1. Ag6In2BiSb (P-6m2): MACE-MPA-0 (machine-learned potential) volume per atom 23.7 Å³ per atom
2. WV2S4Se2 (No. 156): r²SCAN+D3(BJ) length of lattice vector a 3.217 angstrom, unit-cell parameter c 19.10 angstrom, D_calc 5.548 g cm⁻³, mean nearest-neighbour distance 2.416 angstrom
3. CuGaO2 (copper gallium oxide) (No. 5), I-4 ordering: GGA-PBEsol calculated band gap 0.00 eV [experiment: CuGaO2 (delafossite): optical gap 3.6 eV (direct absorption edge)]
4. P2-sodium cobalt oxide (No. 194): GGA-PBEsol single-crystal elastic constant C33 240.3 GPa, single-crystal elastic constant C44 61.46 GPa, Poisson's ratio from the Hill-averaged bulk and shear moduli 0.264, speed of sound (longitudinal, polycrystalline) 7.245 km s⁻¹, polycrystalline shear wave velocity 4.104 km s⁻¹, ΘD (elastic) 645.6 K
5. TiRh6Au2 (No. 71): r²SCAN formation energy per atom -0.21 eV atom⁻¹
6. CdMgSTe (No. 119), P = 6 GPa: HSE calculated band gap 0.00 eV
7. MgCdRh8Zn4Sn2 (No. 139): SevenNet-l3i5 (machine-learned potential) formation energy per atom -0.46 eV atom⁻¹
8. ScBiH2ClI3 (No. 156): rVV10 frequency of the lowest Γ-point optical mode (negative values denote imaginary frequencies) -66.76 cm⁻¹
9. Sr5B3O9F (No. 8): r²SCAN formation energy per atom -3.20 eV atom⁻¹
10. Ti2FeCu (No. 123): r²SCAN calculated band gap 0.00 eV
11. FeB-type titanium monosilicide (No. 62): WC calculated band gap 0.00 eV [experiment: band gap 0 eV (metallic, no gap)]
12. Ni6Se (No. 166): GGA-PBEsol density of states N(E) averaged over approximately EF ± 0.2 eV 1.131 states/eV per atom
13. stannite Cu2CdSiTe4 (I-42m), +1.2% biaxial strain in the (110) plane: PET-OMat-S (machine-learned potential) E_strain 2.169 meV/atom, mean in-plane normal stress in the tension-positive convention 0.998 GPa
14. Sr2La2CoW2O12 (No. 166): r²SCAN length of lattice vector a 5.581 angstrom, unit-cell parameter c 26.82 angstrom, D_calc 7.380 g cm⁻³, mean nearest-neighbour distance 2.070 angstrom
15. TaMnPd6 (No. 187): r²SCAN magnetization M 0.55 μB/atom
16. HfNi4Zn2Ge (No. 123): MACE-MPA-0 (machine-learned potential) (remark: doubtful: it relaxed to a cell whose proportions differ from the given one's by over 8%) formation energy per atom -0.33 eV atom⁻¹
17. AlTaNi2 (No. 123): AM05 volume per atom 12.7 Å³ per atom
18. Sr6TaO8 (No. 225): r²SCAN length of lattice vector a 10.20 angstrom, D_calc 5.227 g cm⁻³, mean nearest-neighbour distance 2.301 angstrom
19. Ti5Co (No. 123): HSEsol density of states N(E) averaged over approximately EF ± 0.2 eV 0.757 states/eV per atom, spin polarization ratio near the Fermi energy 3.55 %, maximum site-projected spin moment 1.544 μB
20. TaCu3Al2 (No. 194): rVV10 density of states N(E) averaged over approximately EF ± 0.4 eV 0.356 states/eV per atom
21. Sr2TiRuO6 (No. 225): SCAN+rVV10 magnetization M 0.20 μB/atom
22. Na2AgTlF6 (No. 146), P = 2.5 GPa: r²SCAN calculated Eg^dir 1.148 eV
23. ordered Sn0.5Ge0.5 (No. 12), (001)-plane biaxial strain: +1.6%: PET-MAD-S 1.6 (machine-learned potential) volume per atom 29.5 Å³ per atom
24. Li2SrSe2 (No. 164): r²SCAN (remark: without LO-TO splitting) highest phonon wavenumber at q = 0 (without LO–TO splitting) 355 cm⁻¹